- GaTi3N2 in P63/mmc, Vac_Ga[0] defect, in the gallium-rich limit: r²SCAN defect formation enthalpy ΔHf 2.96 eV
- TlSbSeS in P-1, (010) surface, slab: large: the study of adsorption in HSE06 (starting from r2SCAN+rVV10's structures) (remark: at this coverage) energy of hydrogen adsorption with the Heyd–Scuseria–Ernzerhof (HSE06) functional 0.99 eV
- Ag7AuAl8O16 in P-6m2, carriers: electrons: HSE minimum direct CB1–CB2 splitting near the CBM (HSE06, up to 5 eV) 0.77 eV
- RuCu2Zn5 (1 1 4) surface in I4/mmm: r²SCAN surface energy per unit area 1.32 J/m^2
- WO3 in P21/c: r²SCAN shear elastic modulus 48 GPa, elastic modulus (E) 108 GPa
- chalcopyrite MgSiAs2: r²SCAN density ρ 3.60 g/cc, ΔE vs. competing phases -21 meV per atom, E_coh 3.45 eV atom⁻¹
- CdInSbTe in R3m: r²SCAN density ρ 5.61 g/cc, ΔE vs. competing phases 18 meV per atom, E_coh 2.46 eV atom⁻¹
- HgGe15Si16S48 in P1: r2SCAN+D4 shear elastic modulus 12 GPa, elastic modulus (E) 30 GPa
- half-Heusler NiZnSb, Se_i defect: r²SCAN (remark: with one Ni atom pushed out of its site) volume occupied by a single inserted Se atom 35.3 Å³
- UMn6Ge6 in P6/mmm: r²SCAN density ρ 8.62 g/cc, ΔE vs. competing phases 62 meV per atom, E_coh 3.89 eV atom⁻¹, N(EF) 0.40 per eV per atom
- ZrTi3 in P63/mmc, (10-10) surface: GGA-PBEsol E_vac − EF 3.81 eV
- TaMoC in C2/m: r²SCAN volume 13.2 Å³ per atom
- C6H12O in Pc: HSE calculated E_gap 7.16 eV
- Al2TeSe in P-6m2: the study of doping limits (r2SCAN+rVV10, against HSE06's band edges) n-type doping limit below the conduction band minimum -0.56 eV, p-type Fermi-level pinning energy above the valence-band maximum -0.48 eV
- dolomite-type CaSn(BO3)2: derived from HSE06, and from the study of self-trapping (r2SCAN, with the carrier's self-interaction removed), with any spin-orbit correction calculated band gap (including any spin-orbit correction) minus the self-trapped hole level depth 3.91 eV
- LaIr2In7 in I4/mmm, (105) surface: r²SCAN E_vac − EF 3.86 eV